With HSE06, we obtain for a potassium interstitial in ordered Mg0.75Cd0.25Te in P-43m (atomically ordered alloy) (remark: the carriers may be the host's own; a lower state may be missing; a further charge may be stable; this method missed its lab check) an only thermodynamically stable charge state of 1 e.

Calculations on lead incorporated on the germanium sublattice in alpha-GeSe in Pnma with DD-RSH-CAM yield an only thermodynamically stable charge state of 0.00 e.

With DD-RSH-CAM, we obtain for a palladium interstitial in BiSbTe3 in P2/m (atomically ordered alloy) (remark: a lower state may be missing; a further charge may be stable; this method missed its lab check) an only thermodynamically stable charge state of 0.00 e.